Calculated properties

Crystal	Space group	Method	Result
orthorhombic Nb3GaSi	#65	r²SCAN	absorptive part of the interband relative permittivity at 3 eV 20; absorptive part of the interband relative permittivity at 5 eV 11
La4Cu5Sb8	P4mm	r²SCAN	absorptive part of the interband relative permittivity at 3 eV 15; absorptive part of the interband relative permittivity at 5 eV 8.6
tetragonal ordered Mg0.5Zn0.5Ni	#123	r²SCAN	absorptive part of the interband relative permittivity at 3 eV 9.1; absorptive part of the interband relative permittivity at 5 eV 6.2
monoclinic MgPd5	#12	r²SCAN	absorptive part of the interband relative permittivity at 3 eV 10; absorptive part of the interband relative permittivity at 5 eV 5.6
orthorhombic Ca3Cu9Ga2	#71	r²SCAN	absorptive part of the interband relative permittivity at 3 eV 6.4; absorptive part of the interband relative permittivity at 5 eV 5.0
Sr2ZnGa3	Cm	r²SCAN	absorptive part of the interband relative permittivity at 0.5 eV 19; absorptive part of the interband relative permittivity at 0.75 eV 19; absorptive part of the interband relative permittivity at 1 eV 19; absorptive part of the interband relative permittivity at 1.25 eV 23; absorptive part of the interband relative permittivity at 1.5 eV 20; absorptive part of the interband relative permittivity at 2 eV 24
Ca3AuN	Pm-3m	r²SCAN	absorptive part of the interband relative permittivity at 3 eV 6.1; absorptive part of the interband relative permittivity at 5 eV 4.1
orthorhombic Y2Pd5Ga4	#69	r²SCAN	absorptive part of the interband relative permittivity at 0.5 eV 99; absorptive part of the interband relative permittivity at 0.75 eV 62; absorptive part of the interband relative permittivity at 1 eV 26; absorptive part of the interband relative permittivity at 1.25 eV 19; absorptive part of the interband relative permittivity at 1.5 eV 16; absorptive part of the interband relative permittivity at 2 eV 11
orthorhombic Sc6PtCu5	#65	r²SCAN	absorptive part of the interband relative permittivity at 3 eV 6.9; absorptive part of the interband relative permittivity at 5 eV 9.4
tetragonal ScNbPd14	#123	r²SCAN	absorptive part of the interband relative permittivity at 3 eV 16; absorptive part of the interband relative permittivity at 5 eV 6.2
tetragonal ScMgRuPd	#99	r²SCAN	absorptive part of the interband relative permittivity at 3 eV 13; absorptive part of the interband relative permittivity at 5 eV 10
Ca2Au7	Cmcm	r²SCAN	absorptive part of the interband relative permittivity at 3 eV 7.2; absorptive part of the interband relative permittivity at 5 eV 4.7
tetragonal RuZnSi4	#140	r²SCAN	absorptive part of the interband relative permittivity at 3 eV 24; absorptive part of the interband relative permittivity at 5 eV 19
orthorhombic GaSn	#63	r²SCAN	absorptive part of the interband relative permittivity at 3 eV 7.0; absorptive part of the interband relative permittivity at 5 eV 2.5
tetragonal LaSc2Pd9	#123	r²SCAN	absorptive part of the interband relative permittivity at 3 eV 16; absorptive part of the interband relative permittivity at 5 eV 9.0
monoclinic SrPt3Au9	#12	r²SCAN	absorptive part of the interband relative permittivity at 3 eV 12; absorptive part of the interband relative permittivity at 5 eV 5.5